Calculations on a (10-14)-oriented Ge1 La2 Te1 surface (R-3m, no. 166) with r2SCAN+rVV10 yield an E_vac − EF of 3.68 eV.